Simulation summary

compound  symmetry  method  result  observed
Ge2HfO8Zr  #82  revTPSS  calculated band-gap energy 4.00 eV  -
wurtzite CdS  P63mc  MACE-MPA-0 (machine-learned potential)  isotropic shear modulus μ (Hill approximation) 14.73 GPa; VRH Young's modulus 40.32 GPa; elastic stiffness constant C11 70.66 GPa; elastic stiffness constant C12 44.94 GPa; elastic stiffness constant C13 35.31 GPa; elastic stiffness constant C33 87.71 GPa  shear modulus 15 GPa (hexagonal, polycrystal, 293 K), Young's modulus 45 GPa, C11 85.6 GPa, C12 58.1 GPa (wurtzite, 300 K), C13 46.2 GPa (hexagonal, single crystal, constant electric field), C33 93.79 GPa (hexagonal, single crystal)